First-principles data

crystal  space group  method  result
LaAu$_6$Si$_2$  P4/mmm  N12  enthalpy of formation -0.4 eV/atom
WS2  P-6m2  LDA  CBM effective mass 0.61 m0